Computed values

Formula	Symmetry	System	Method	Remark	Result
Al₅RhW₂	P4/mmm, no. 123	neutral vacant Al site (next to 6 Al, 2 Rh and 4 W), 32 atoms/cell	SCAN	-	density of states within about 0.4 eV of the Fermi energy 0.593 states/eV per atom
NbS₄W	P1, no. 1	neutral W on the Nb site, 36 atoms/cell	r²SCAN	-	density of states within about 0.4 eV of the Fermi energy 0.357 states/eV per atom
NbSnTi₂	P4/mmm, no. 123	Ta incorporated on the Ti sublattice, 1 of 16 replaced	PBEsol	-	density of states within about 0.4 eV of the Fermi energy 0.805 states/eV per atom
Al₁₆Pt₇Ti₆	Fm-3m, no. 225	Hf incorporated on the Ti sublattice, 1 of 6 replaced	AM05	-	density of states within about 0.4 eV of the Fermi energy 0.327 states/eV per atom
purple plague (AuAl2)	Fm-3m	W substituting for Al, 1 in 16	N12	-	density of states within about 0.4 eV of the Fermi energy 0.272 states/eV per atom
Co₂MnSi	P4/mmm, no. 123	Sb incorporated on the Si sublattice, 1 of 8 replaced	PBEsol	-	density of states within about 0.4 eV of the Fermi energy 0.449 states/eV per atom; spin polarization near EF 36.28 %; total spin magnetic moment of the cell 40.92 Bohr magnetons; largest local spin magnetic moment μ_spin 3.001 Bohr magnetons
Rh₅Sn	Cmmm, no. 65	neutral vacant Rh site (site 3 of 3), 36 atoms/cell	BEEF-vdW	-	density of states within about 0.4 eV of the Fermi energy 1.236 states/eV per atom
BaSi₂	R-3m, no. 166	La incorporated on the Ba sublattice, 1 of 8 replaced	TPSS	doubtful	density of states within about 0.4 eV of the Fermi energy 0.313 states/eV per atom
Ca₂IrRuSn₄	Amm2, no. 38	Sr incorporated on the Ca sublattice (next to 3 Ir and 10 Sn), 1 of 8 replaced	HSE06	-	density of states within about 0.4 eV of the Fermi energy 0.362 states/eV per atom
La₃SrZn₂	P4/mmm, no. 123	Mg incorporated on the Zn sublattice, 1 of 8 replaced	HSE06	-	density of states within about 0.4 eV of the Fermi energy 0.876 states/eV per atom
AgMgO₆Se₂	C2/m, no. 12	-	LDA	-	density of states within about 0.4 eV of the Fermi energy 0.218 states/eV per atom
Hf₂NiPdSi₄	Pm, no. 6	neutral Pd on the Si site (site 3 of 4), 32 atoms/cell	r²SCAN	-	density of states within about 0.4 eV of the Fermi energy 0.450 states/eV per atom